| crystal | case | theory | remark | s-channel spin population in the atom's projector augmented-wave sphere [electrons] |
|---|---|---|---|---|
| a-InGaZnO$_{4}$ obtained at a quenching rate of 270 K ps⁻¹ | H atom (neighbours Ga at 1.63 Å (which has 3 O), Zn at 2.02 Å (4 O), In at 2.19 Å (5 O); nearest O at 2.54 and 2.63 Å) at an O vacancy holding one H (charge 0; as H on metal; the missing O was bonded to 2 In, 1 Ga and 1 Zn; nearest metals Ga at 1.8 Å, Zn at 1.8 Å, In at 2.3 Å, In at 3.5 Å and In at 3.6 Å) | HSE06 on r²SCAN geometries | a learned potential made the glass; this form is never the stable one in HSE06 | 0.002 |